DFT results

formula; space group; theory; mean Bader charge (Pb) [e]; mean Bader charge (Sb) [e]; mean Bader charge (Te) [e]; mean Bader charge (S) [e]
Pb3Sb2Te2S4; R-3m; r2SCAN+rVV10; 1.05; 0.83; -0.37; -1.01